Computed values

cubic AlMoTi2 (space group #225), (110) face, 4.4 Å thick film; GGA-PBE (remark: doubtful: it includes the strain energy of another functional's geometry); surface formation energy: 2.09 J/m^2
tetragonal CuNiCo (space group #107), (110) face, 3.5 Å thick film; PET-OMat-S (machine-learned potential); surface formation energy: 2.13 J/m^2